Calculated properties

Calculations on Sb2S2Te in R3m, rhombohedral with SevenNet-0+D3(BJ) (machine-learned potential) yield a formation energy of -0.29 eV per atom.